BaRe2O7 (C2/c) by a fit to the RPA's screening (on r2SCAN's bands) -> screening wavenumber 1.36 Å⁻¹
CaCoCrVSe₆ (Cm) by r²SCAN -> E_form -0.96 eV per atom
Ni3InIO8 (R-3m), start: HSE06 by DFT (HSE06) -> Eg (HSE06 starting point for G₀W₀) 2.46 eV
ScCr₂Zn (C2) by r²SCAN -> average volume per atom 17.3 Å³/atom
AgCuF₄ (P2₁) by r²SCAN -> calculated density 5.25 g/cc, formation energy ΔEcp relative to the most competing phases 28 meV per atom, crystal binding energy relative to isolated atoms 3.25 eV per atom
Ru2P2S (P21) by r2SCAN+rVV10 -> calculated density 6.81 g/cc, formation energy ΔEcp relative to the most competing phases 40 meV per atom, crystal binding energy relative to isolated atoms 5.40 eV per atom, N(EF) 0.10 per eV per atom
NaLi2B3C3 (Pnma) by HSE -> calculated direct band gap 1.98 eV
ZnGeO2 (R3m) by r²SCAN -> E_form -1.23 eV per atom
Ca₃LaFe₄Si₄ (P4mm) by r²SCAN -> maximum local magnetic moment 2.53 μB, μ0M 0.00 T, absolute DOS spin polarization at EF 0.00 %, magnetic energy difference ΔE = E_other − EFM (lowest-energy other order) -114 meV per magnetic atom
MgCo2O3 (P-3m1) by r2SCAN+U -> E_form -1.83 eV per atom
cinnabar (HgS) (P3₁21) by r2SCAN+rVV10 -> calculated density 8.11 g/cc, crystal binding energy relative to isolated atoms 2.15 eV per atom [experiment: density 8.1 g/cm³ (alpha, 298 K); HgS (phase not stated): cohesive energy 398.3 kJ/mol (298 K)]
alpha-B₂O₃ by diffusion Monte Carlo on cohesion (with LDA's fixed nodes) -> E_coh (DMC) 6.70 eV per atom [experiment: cohesive energy 6.4718 eV per atom (hexagonal, 0 K)]